Crystal  Space group  Method  TCR at 300 K [% per K]  ρ(77 K) [micro-ohm cm]  Resistivity of a 8 nm nanowire along the most favorable of the three axes at 300 K [micro-ohm cm]  Current-weighted electron mean free path at 300 K [nm]  Drude lifetime τD at T = 300 K [fs]  Electronic part of the thermal conductivity at 300 K derived from the electrical resistivity via the W–F law [W m⁻¹ K⁻¹]
scandium monotelluride  #194  PBEsol + SOC  0.36  11  84  5.4  14  11
LaMg5Ag2  Immm  r2SCAN  0.35  3.3  24  8.3  11  43